When C4H6N4O4 [P-1] is calculated with r²SCAN+rVV10, the H–N nearest-neighbor distance is 1.02 Å, the C–O nearest-neighbor distance is 1.23 Å, the O–N nearest-neighbor distance is 1.26 Å and the C–N nearest-neighbor distance is 1.35 Å.

We ran r²SCAN+U on Cs2UBr4F2 [C2/m] and found that its electric field gradient V_zz at Cs is 3.40 ×10²¹ V/m², its EFG asymmetry (Cs) is 0.20, its absolute value of the nuclear quadrupole coupling constant of cesium is 0.282 MHz, its position of the highest-frequency peak in the cesium NQR spectrum is 0.060 MHz, its electric field gradient V_zz at Br is 9.77 ×10²¹ V/m² and its EFG asymmetry (Br) is 0.69.

We ran r²SCAN on TiPt2 [Cmcm] and found that its V/N is 15 A^3/atom.

We ran r²SCAN on Ca2Rh4GeSb3 [P-4m2] and found that its unscreened free-electron (Drude) plasma energy is 3.86 eV, its smallest principal value of unscreened ħω_p is 2.51 eV, its lowest plasmon frequency is 16.09 eV, its LSPR quality factor −ε′/ε″ (λ = 633 nm) is 0.55, its total solar absorptance of an opaque surface is 41 % and its visible light transmittance of a 10 nm film is 41 %.

We ran r²SCAN on BaCuGa3 [Cmcm] and found that its resistivity–mean free path product along the worst axis is 19.9 ×10⁻¹⁶ Ω m².

We ran r²SCAN on YSc2SnN [P4/mmm] and found that its V/N is 19 A^3/atom.

When BaAu2(SO4)4 [C2/m] is calculated with r²SCAN, the occupation n_5p per Ba atom is 6.0, the occupied Ba 5p band center relative to the valence band maximum is -9.99 eV, the occupation n_5d per Au atom is 8.9, the occupied Au 5d band center relative to the valence band maximum is -3.42 eV, the occupation n_3p per S atom is 1.2 and the occupied S 3p band center relative to the valence band maximum is -6.15 eV.

When Ni2FeO4 [Fd-3m] is calculated with HSE, the calculated band-gap energy is 0.0 eV.